RuAsSe (P21/c): calculated and measured properties

Density. Calculations give 8.06 g/cm³ with r2SCAN+rVV10, 8.172 g/cm³ with HSE06 and 7.99 g/cm³ with r²SCAN. Experiment gives 8.11 g/cm³ (arsenopyrite type, 298 K, X-ray density).